With r2SCAN ΔSCF, we obtain for a selenium divacancy (V(Se)–V(Se)) in 2H-WSe₂ [P6₃/mmc] (2H polytype, at the measured lattice, charge 0, atom: W with 4 Se at 2.53 to 2.54 Å and 2 W at 2.80 Å, 2.3 Å from the defect) (remark: such values missed their lab check, which had only other elements) a W 4f core-level shift relative to the perfect crystal of -0.01 eV, an initial-state term of ΔEB(W 4f) (defective minus perfect crystal) of 0.01 eV and a ΔEB(W 4f) due to final-state effects (vs. the pristine host) of -0.02 eV.

With PBEsol ΔSCF on r2SCAN geometries, we obtain for the tungsten-oxygen pair (W(In)–Oᵢ) in InGaZnO₄ [P2/m] (Ga and Zn ordered in rows, charge +3, on the In site with 6 O at 2.17 to 2.23 Å and the O site with 1 Ga at 1.94 Å and 3 In at 2.21 to 2.23 Å, atom: W with 7 O at 1.88 to 2.24 Å, part of the defect) (remark: such values missed their lab check, which had only other elements; less sure, as charge may have moved towards the hole) a W 4f binding energy minus that of tungsten substituting for gallium in charge state +3 of -0.24 eV.

Calculations on a vacancy on the sulfur sublattice in 2H-WS₂ [P6₃/mmc] (2H polytype, at the measured lattice, charge 0, atom: W with 5 S at 2.37 to 2.40 Å, 2.4 Å from the defect) with r2SCAN ΔSCF (remark: such values missed their lab check, which had only other elements) yield a W 4f core-level shift relative to the perfect crystal of -0.09 eV, an initial-state term of ΔEB(W 4f) (defective minus perfect crystal) of -0.02 eV and a ΔEB(W 4f) due to final-state effects (vs. the pristine host) of -0.07 eV.